| compound | symmetry | system | functional | remark | metastable ε(0/-) − E_v [eV] | metastable E_c − ε(0/-) [eV] |
|---|---|---|---|---|---|---|
| monoclinic HfZrO4 | Pc | defect pair of magnesium at the hafnium position and silicon at the hafnium position (Mg_Hf–Si_Hf), ordered mixed crystal | HSE06 hybrid DFT | the host may rearrange around Mg_Hf–Si_Hf(0) | 1.94 | 3.64 |